Simulation summary

| Formula | System | Functional | Remark | Bulk-to-segregation-site energy difference for the solute, substitutional in bulk IrAl as reference (negative = exothermic segregation) [eV] |
|---|---|---|---|---|
| S substituting for Al at the metastable form of the coincidence interface of IrAl(110) with O-terminated α-quartz SiO2(0001) | substituting for Al 0.4 Å from the interface plane, one solute atom per 1.27 nm², matched at 10:6 surface cells, rotated by 0°, SiO2 strained by 1.4% and -0.6% | r²SCAN | not checked against measurements; an idealized interface, with no sites tried inside the SiO2; the partner has distorted; the clean interface may be only metastable; the host has moments that may be an artifact; the solute relaxes over 1 Å off that site | -3.05 |